Within WC, Sc$_3$Hf in No. 59 is found to have a DOS within ~0.4 eV of E$_F$ of 1.530 states/eV per atom.
Hafnium incorporated on the zirconium sublattice in MgZrPtAg in No. 216 (substitution level 1/8) was studied in BEEF-vdW, where its DOS within ~0.4 eV of E$_F$ equals 0.653 states/eV per atom.
Ba substituting for Sr in Sr2CaInN in P4/mmm (1 in 12) was studied in PBEsol, where its DOS within ~0.4 eV of E$_F$ equals 0.874 states/eV per atom.
Within PBEsol, neutral oxygen at an interstitial site in Ba$_2$Au$_3$Si in No. 25 (24-atom simulation cell) is found to have a DOS within ~0.4 eV of E$_F$ of 0.420 states/eV per atom.
Within LDA, Li substituting for Fe in NaFeH3 in P63/mmc (1 in 6) is found to have a DOS within ~0.4 eV of E$_F$ of 0.272 states/eV per atom, a spin polarization near the Fermi level of -87.72 %, a net spin magnetization integrated over the cell of 8.994 Bohr magnetons and a largest local magnetic moment (spin contribution) of 2.954 Bohr magnetons.
Within r2SCAN, gallium incorporated on the titanium sublattice in CaTi$_2$O$_4$ in No. 63 (substitution level 1/12) is found to have a DOS within ~0.4 eV of E$_F$ of 0.390 states/eV per atom.
Within HSE06, nitrogen incorporated on the sulfur sublattice (next to 3 In and 1 Rh) in RhIn$_2$S$_4$ in No. 74 (substitution level 1/16) is found to have a DOS within ~0.4 eV of E$_F$ of 0.167 states/eV per atom.
A sheet of IrNi$_3$Se$_8$ was studied in HSE06, where its DOS within ~0.4 eV of E$_F$ equals 0.333 states/eV per atom.
Cu$_4$Ge$_2$Te$_5$Se in No. 1 was studied in PBEsol, where its DOS within ~0.4 eV of E$_F$ equals 0.287 states/eV per atom and its mixing energy relative to Cu$_2$GeSe$_3$ and Cu$_2$GeTe$_3$ in the Cmc21 structure equals 3.685 meV/atom.
A neutral phosphorus antisite on the platinum site (site 1 of 4) in Ca$_2$HfPt$_7$P$_3$ in No. 119 (26-atom simulation cell) was studied in r2SCAN, where its DOS within ~0.4 eV of E$_F$ equals 0.401 states/eV per atom.
Al substituting for Co (next to 8 Co and 4 Ir) in Ir3Co5 in I4/mmm (1 in 20) was studied in PBEsol, where its DOS within ~0.4 eV of E$_F$ equals 1.337 states/eV per atom, its spin polarization near the Fermi level equals -11.72 %, its net spin magnetization integrated over the cell equals 24.59 Bohr magnetons and its largest local magnetic moment (spin contribution) equals 1.847 Bohr magnetons.
Within HSE06, a neutral Ga-on-Al antisite in Sc2Ru4GaAl in P4/mmm (32-atom cell) is found to have a DOS within ~0.4 eV of E$_F$ of 0.731 states/eV per atom.
Re_Mn in BaMnRhP2 (barium manganese rhodium phosphide) in I-4m2, #119 (1 of 5 replaced) was studied in r2SCAN, where its DOS within ~0.4 eV of E$_F$ equals 0.507 states/eV per atom.
Within PBEsol, a neutral H interstitial in La2Ir2Ni in C2/m (30-atom cell) is found to have a DOS within ~0.4 eV of E$_F$ of 0.640 states/eV per atom.
IrSn$_4$ in No. 125 was studied in LAK, where its DOS within ~0.4 eV of E$_F$ equals 0.319 states/eV per atom.
A neutral lithium antisite on the gold site in Li$_2$AuGe in No. 216 (32-atom simulation cell) was studied in r2SCAN+rVV10, where its DOS within ~0.4 eV of E$_F$ equals 0.247 states/eV per atom.
The neutral oxygen vacancy (4-fold site) in HfVO$_4$ in No. 13 (24-atom simulation cell) was studied in PBEsol, where its DOS within ~0.4 eV of E$_F$ equals 0.348 states/eV per atom, its spin polarization near the Fermi level equals 87.65 %, its net spin magnetization integrated over the cell equals 4 Bohr magnetons and its largest local magnetic moment (spin contribution) equals 0.929 Bohr magnetons.
CoPt$_9$Pd$_2$ in No. 123 was studied in PBEsol (remark: not the ground state), where its DOS within ~0.4 eV of E$_F$ equals 1.400 states/eV per atom, its spin polarization near the Fermi level equals -14.97 % and its largest local magnetic moment (spin contribution) equals 2.080 Bohr magnetons.
La$_2$Ir$_3$Ni in No. 166 was studied in PBEsol, where its DOS within ~0.4 eV of E$_F$ equals 0.693 states/eV per atom.
Within r2SCAN+D3(BJ)-ATM, indium incorporated on the vanadium sublattice in VPd$_3$ in No. 221 (substitution level 1/8) is found to have a DOS within ~0.4 eV of E$_F$ of 0.836 states/eV per atom, a spin polarization near the Fermi level of 52.98 % and a largest local magnetic moment (spin contribution) of 1.757 Bohr magnetons.
NpAs2 in P4/nmm was studied in PBEsol, where its DOS within ~0.4 eV of E$_F$ equals 1.927 states/eV per atom, its spin polarization near the Fermi level equals 78.57 % and its largest local magnetic moment (spin contribution) equals 2.795 Bohr magnetons. When it is measured, the ordered moment is 1.45 μB (ZrSiS type, for Np).
Au substituting for Cu in Pt2CuAl in P4/mmm (1 in 8) was studied in PBEsol, where its DOS within ~0.4 eV of E$_F$ equals 0.212 states/eV per atom.
Lanthanum incorporated on the niobium sublattice in β-Nb$_2$C (x_La = 16.7%) was studied in MS0, where its DOS within ~0.4 eV of E$_F$ equals 0.601 states/eV per atom.
The neutral gallium vacancy (next to 8 Ga and 4 Hf) in ScHfGa$_6$ in No. 123 (32-atom simulation cell) was studied in HISS, where its DOS within ~0.4 eV of E$_F$ equals 0.271 states/eV per atom.